Calculated properties

gas-phase dissociation Mo(EtCp)(CO)2(NO)⁺ → Mo(CO)2(NO)⁺ + EtCp | ωB97M-V//ωB97X-D3(BJ) (remark: not checked against measurements; the double hybrid and the other functionals disagree) | ΔE of dissociation at 0 K 4.41 eV
SiF₂I on Si-terminated NiSi₂(111) | r2SCAN+rVV10//rev-vdW-DF2 (remark: the same calculation in rev-vdW-DF2 missed its lab check) | formation energy referenced to gas-phase HF, SiH₄, HI and H₂ -4.22 eV